| Formula | Symmetry | Case | Functional | Remark | Result |
|---|---|---|---|---|---|
| Ba10CaLa | I4/mmm | (100) in-plane biaxial strain of +2% | PBEsol+D3(BJ) | - | density of states within about 0.4 eV of the Fermi energy 1.682 states/eV per atom |
| CuY2ScN | P4/mmm | - | sX-LDA | - | density of states within about 0.2 eV of the Fermi energy 0.532 states/eV per atom |
| NbIr2Cu | P4/mmm | - | LDA | - | lowest optical phonon frequency at Γ (imaginary shown as negative) 84.91 cm⁻¹ |
| Ag2HgGeTeSSe2 | P1 | - | HSE06 | - | ΔEf -0.3 eV atom⁻¹ |
| Mg2CdSc6Ga3 | Cmmm | - | PET-OMat-S (machine-learned potential) | - | GH 26.17 GPa; VRH Young's modulus 68.88 GPa; ν_VRH 0.316; longitudinal sound speed in the polycrystalline material 4.773 km/s; isotropic aggregate VS 2.476 km/s; Debye temperature (elastic) 300.3 K |
| KLu2NbO6 | C2/m | - | LDA | doubtful | hole effective mass mh* harmonically averaged over directions 1.929 mₑ |
| AgAl4 | R-3m | at the lattice parameters of CoAl4 | PET-OMat-S (machine-learned potential) | without LO-TO splitting | highest-frequency Γ mode without LO–TO splitting 430 cm⁻¹ |
| BaMnGe | P4/nmm | - | PBEsol | without LO-TO splitting | highest-frequency Γ mode without LO–TO splitting 275 cm⁻¹ |
| Eu2BiSb2 | Immm | - | PBEsol | - | bulk modulus B0 48 GPa |
| Ca4N2BrI | R-3m | - | LDA | - | hole effective mass mh* harmonically averaged over directions 0.569 mₑ |
| KCaSb | P4/nmm | - | rVV10 | - | lowest optical phonon frequency at Γ (imaginary shown as negative) 52.24 cm⁻¹ |
| SrMg5Bi4 | P-3m1 | - | LDA | - | ΔEf -0.5 eV atom⁻¹ |